First-principles data

formula	experimental value	method	remark	ΔEf [eV/atom]
anatase HfO₂	HfO2 (monoclinic, P21/c): formation enthalpy -3.9547 eV/atom (298 K)	DFT (PBEsol)	doubtful: it includes the strain energy of another functional's geometry	-3.63